Computed values

Task: estimate the r2SCAN meta-GGA result for SrCa₂PuO₆ (space group R3, No. 146).
Answer: μ_0M_s 0.15 T

Q: What does r2SCAN meta-GGA give for Fe₅Sn (space group Cmmm, No. 65)?
A: The μ_0M_s is 1.93 T and the spin polarization at the Fermi level is -52 %.

Q: What does r2SCAN meta-GGA give for Ca₈InAl₂ (space group Immm, No. 71)?
A: The μ_0M_s is 0.012 T and the spin polarization at the Fermi level is 32 %.

Q: What does r2SCAN+U+rVV10 give for CsCaTiCl₆ (space group C2, No. 5)?
A: The μ_0M_s is 0.039 T.

Q: What does r2SCAN meta-GGA give for TaFe5Pt6 (space group Cmmm)?
A: The μ_0M_s is 1.11 T and the spin polarization at the Fermi level is -38 %.

Q: What does r2SCAN+U give for MnHf₄(PO₄)₆ (space group R-3, No. 148)?
A: The μ_0M_s is 0.12 T.

Task: estimate the r2SCAN meta-GGA result for ScHfZnIn (space group P4mm, No. 99).
Answer: μ_0M_s 0.034 T and spin polarization at the Fermi level 12 %

Task: estimate the r2SCAN meta-GGA result for Co₂NiPdAl₄ (space group R-3m, No. 166).
Answer: μ_0M_s 0.29 T and spin polarization at the Fermi level 40 %

Task: estimate the r2SCAN meta-GGA result for CuCoSe4 (space group P21/c).
Answer: μ_0M_s 0.039 T and spin polarization at the Fermi level 62 %

Q: What does r2SCAN meta-GGA give for Rb₂PaO₄ (space group I4/mmm, No. 139)?
A: The μ_0M_s is 0.085 T and the spin polarization at the Fermi level is -94 %.

Q: What does r2SCAN meta-GGA give for FeCo₄Zn (space group Cmmm, No. 65)?
A: The μ_0M_s is 1.72 T and the spin polarization at the Fermi level is -60 %.

Q: What does r2SCAN meta-GGA give for Ba₁₂Sr₃Mg (space group P4/mmm, No. 123)?
A: The μ_0M_s is 0.002 T and the spin polarization at the Fermi level is 13 %.